Computed values

crystal, space group, case, theory, remark, result, expt.
caesium hexafluoromanganate(IV), No. 225, -, DFT (r2SCAN), -, magnetic moment 0.33 μ_B/atom, -
Ge4SSeTe2, Pm, "neutral Ge vacancy (next to 1 Se and 2 Te), 32-atom cell, from the pure elements", PW91, doubtful: it includes the strain energy of another functional's geometry, energy of formation 0.90 eV, -
cubic tripotassium antimonide, -, "(110) face, slab thickness = 11.9 Å", HSE06@PBE, -, IP 2.94 eV, "K3Sb (phase not stated): ionisation energy 2.6 eV (film, effective photoemission threshold of photocathode)"
ordered MoTe1.5S0.5, No. 8, "2D sheet, 2-layer slab", DFT (r2SCAN), doubtful, CBM depth below vacuum 3.67 eV, -
OsPt4, No. 166, "neutral Os vacancy defect (Vac_Os), Pt-rich limit, 35-atom supercell", DFT-PBEsol, -, energy of formation 1.42 eV, -
MoNiCuAl, Pmmm, "Ga substituting for Al, 25% Ga", PW91, -, electronic density of states near the Fermi level (within about 0.4 eV) 0.956 states/eV per atom, -
CoNi, No. 166, "(11-20) face, slab thickness = 4.9 Å", r²SCAN+rVV10, -, workfunction 4.54 eV, -
Ge2Mn6SiSn3Y, No. 187, -, DFT-PBE, -, electronic density of states near the Fermi level (within about 0.4 eV) 0.546 states/eV per atom; spin polarisation of the electronic states near the Fermi level -7.00 %; max. atomic spin moment ms 2.168 μB; energy relative to the composition-weighted average of YMn6Sn4Ge2 and YMn6Si4Ge2 in their P6/mmm forms 35.56 meV per atom, -
beta-InSe, P63/mmc, "neutral In-on-Se antisite, 32-atom cell", r²SCAN+D3(BJ), "doubtful: the moment doesn't fit the electron count, so bands are partly filled on this k-mesh", net spin magnetic moment per cell 0.739 μB; max. atomic spin moment ms 0.123 μB, -
Mg5O6Zn, No. 12, "Cu substituting for Mg (Cu_Mg) (site 2 of 3), Cu doping level: 20%", DFT (LDA), -, calculated largest energy gap near the Fermi level 1.603 eV; calculated E_LUMO − E_HOMO 0.000 eV, -
Al3Co2FeNi2, No. 107, -, revPBE, -, magnetic moment 0.65 μ_B/atom, -
InAs, -, "(110) film, about 9 Å thick, with P for the outermost As", HSEsol, -, CBM depth below vacuum 4.01 eV, -
CaCoMnP2, No. 119, "neutral antisite Co on the Mn sublattice (Co_Mn), 25-atom simulation cell, with respect to the elemental phases", MACE-MPA-0 (machine-learned potential), -, energy of formation 0.10 eV, -
Sc4InN5, R-3m, "neutral N vacancy (site 2 of 3), 30-atom cell, from the pure elements", DFT-PBEsol, -, energy of formation 3.59 eV, -
ordered TiSi0.5Ge0.5, No. 31, -, MACE-MPA-0 (machine-learned potential), -, Voigt–Reuss–Hill shear modulus 77.05 GPa; VRH Young's modulus 196.6 GPa; νH 0.276; vL (polycrystal) 6.852 km s⁻¹; transverse sound velocity vt of the polycrystalline aggregate 3.811 km s⁻¹; Debye temperature derived from elastic moduli 508.2 K, -
S4SnTi, No. 164, "vanadium substituting for Ti, 1 out of 4", MACE-MPA-0 (machine-learned potential), doubtful: it includes the strain energy of another functional's geometry, energy of substitution 1.65 eV, -
CrO6W, No. 85, "2D sheet, 1-layer-thick film", DFT (LDA), -, CBM depth below vacuum 8.58 eV, -
Pb3S2Se, No. 164, "(11-20) face, slab thickness = 4.3 Å", PET-MAD-S 1.6 (machine-learned potential), -, E_surf 0.22 J/m², -
H2MgO5W, No. 2, -, PBE0@PBE, -, calculated bandgap 7.25 eV, -
ordered K0.5Na0.5H, No. 123, -, PBEsol+D3, -, Debye temperature derived from elastic moduli 386.7 K, -
C15 HfW2, -, "Re substituting for W (Re_W), 1 out of 16", LAK, doubtful: it includes the strain energy of another functional's geometry, energy of substitution -0.73 eV, -
Ti4O5, I4/m, "(100) surface, 9.9 Å film", CHGNet 0.3.0 (machine-learned potential), -, E_surf 0.52 J/m², -
willemite-II trisilicon tetranitride, No. 220, "Al substituting for Si (Al_Si), 1 out of 12", rSCAN, -, net spin magnetic moment per cell 1 μB; max. atomic spin moment ms 0.071 μB, -
ordered CoGe0.5Si0.5, No. 4, "(001) face, slab thickness = 13.4 Å", MACE-MPA-0 (machine-learned potential), -, E_surf 1.73 J/m², -
ZrTi2N3, I4/mmm, "Mo substituting for Zr, 1 in 5", optB88-vdW, -, electronic density of states near the Fermi level (within about 0.4 eV) 0.412 states/eV per atom, -
Si8TaTiV2, No. 21, -, DFT (r2SCAN), -, electronic density of states near the Fermi level (within about 0.4 eV) 0.356 states/eV per atom; energy relative to the composition-weighted average of TiVSi4 and TaVSi4 in their F222 forms 0.515 meV per atom, -
AlAs3Ga2, No. 8, "(010) face, slab thickness = 6.0 Å", HSE06@PBE, -, IP 5.42 eV, -
Ga5AlP5N, Cm, -, SevenNet-l3i5 (machine-learned potential), -, volume 18.9 A^3/atom, -
ordered Ga0.2Al0.8As, No. 8, "(010) face, slab thickness = 8.0 Å", DFT (r2SCAN), -, average nearest-neighbor distance ⟨dNN⟩ 2.430 Å; z_max − z_min of the slab's atomic positions 6.495 Å; closest atom–atom distance 2.418 Å, -
ordered Cd0.5Hg0.5S, No. 160, "P substituting for S (P_S) (next to 3 Cd and 1 Hg), 1 out of 14", DFT (r2SCAN), -, energy of substitution 2.21 eV, -
AgO2Rh, No. 194, "(10-10) face, slab thickness = 13.2 Å", DFT-PBEsol, -, average nearest-neighbor distance ⟨dNN⟩ 2.030 Å; z_max − z_min of the slab's atomic positions 12.18 Å; closest atom–atom distance 1.971 Å, -
Al2AsIn2P2Sb, No. 6, -, DFT-PBEsol, -, volume 25.6 A^3/atom, -